Task: estimate the harmonic transition-state theory on RPBE//rev-vdW-DF2 result for the reaction MoCp(CO)2(NO)* + O* → Mo(cyclo[CCHCHCHCH])(CO)2(NO)* + OH* on Mo(110) (remark: a ligand is bound by another atom than usual; a much lower path may exist; further bonds break past the saddle).
Answer: log10 of the reverse rate coefficient in s⁻¹ per surface site at 300 °C, for unit coverages of the reacting species 3.2